DFT results

ordered Cd₀.₅Zn₀.₅O (Pmc2₁), (010) face, 18.0 Å slab
functional: PBEsol
average nearest-neighbor distance: 2.011 Å
slab thickness between the outermost nuclei: 15.86 Å
shortest interatomic distance d_min: 1.942 Å

ilmenite NaBiO3 (R-3), (11-20) surface, 8.4 Å film
functional: r2SCAN
average nearest-neighbor distance: 2.109 Å
slab thickness between the outermost nuclei: 7.740 Å
shortest interatomic distance d_min: 1.961 Å

Ba1 O4 W1 (I4₁/amd), (110) face, 11.3 Å slab
functional: r2SCAN
average nearest-neighbor distance: 1.934 Å
slab thickness between the outermost nuclei: 10.49 Å
shortest interatomic distance d_min: 1.777 Å

Al2 Ti1 (I4₁/amd), (001) face, 12.2 Å slab
functional: PBE
average nearest-neighbor distance: 2.734 Å
slab thickness between the outermost nuclei: 10.34 Å
shortest interatomic distance d_min: 2.695 Å

Pb5Se3Te2 (C2/m), (100) surface, 12.9 Å film
functional: PBE
average nearest-neighbor distance: 2.992 Å
slab thickness between the outermost nuclei: 11.97 Å
shortest interatomic distance d_min: 2.854 Å

half-Heusler LiInSn (F-43m), (110) surface, 4.7 Å film
functional: PBEsol
average nearest-neighbor distance: 2.881 Å
slab thickness between the outermost nuclei: 2.952 Å
shortest interatomic distance d_min: 2.858 Å

Ni1 Pt1 V1 (Imm2), (100) face, 5.3 Å slab
functional: PBEsol
average nearest-neighbor distance: 2.443 Å
slab thickness between the outermost nuclei: 3.772 Å
shortest interatomic distance d_min: 2.416 Å

Pb1 Sb2 Sn1 (R3m), (112̄0) face, 8.3 Å slab
functional: LDA
average nearest-neighbor distance: 2.886 Å
slab thickness between the outermost nuclei: 8.136 Å
shortest interatomic distance d_min: 2.814 Å

In1 N2 Y1 (P4/mmm), (110) face, 4.8 Å slab
functional: PBEsol
average nearest-neighbor distance: 2.267 Å
slab thickness between the outermost nuclei: 2.444 Å
shortest interatomic distance d_min: 2.246 Å

B20 RhGe (P213), (001) surface, 7.3 Å film
functional: PBEsol
average nearest-neighbor distance: 2.478 Å
slab thickness between the outermost nuclei: 5.522 Å
shortest interatomic distance d_min: 2.450 Å

O2 Si1 (I4̄), (110) face, 6.3 Å slab
functional: PBE
average nearest-neighbor distance: 1.598 Å
slab thickness between the outermost nuclei: 5.774 Å
shortest interatomic distance d_min: 1.533 Å

ordered Hf₀.₅Zr₀.₅Se₂ (C2/m), sheet, 2 layers thick
functional: PBE+D3(BJ)
average nearest-neighbor distance: 2.672 Å
thickness between the outermost atoms: 9.269 Å
mean interlayer distance: 6.081 Å

Cl2 In1 Y1 (R3m), sheet, layer number N = 1
functional: PBE+D3(BJ)
average nearest-neighbor distance: 2.749 Å
thickness between the outermost atoms: 6.070 Å
unit-cell edge length a: 3.612 Å

Li2HfN2 (P-3m1), (10-11) surface, 10.0 Å film
functional: PBE
average nearest-neighbor distance: 1.984 Å
slab thickness between the outermost nuclei: 11.59 Å
shortest interatomic distance d_min: 1.834 Å

Au1 Cd1, (11-20) film, ca. 8 Å thick, outermost cadmium exchanged for thallium
functional: PBEsol
average nearest-neighbor distance: 2.819 Å
thickness between the outermost atoms: 7.227 Å
nearest-neighbor distance between a substituted site and the rest of the film: 2.932 Å

HfTiO4 (P-421m), (100) surface, 4.8 Å film
functional: PBE
average nearest-neighbor distance: 1.866 Å
slab thickness between the outermost nuclei: 4.299 Å
shortest interatomic distance d_min: 1.827 Å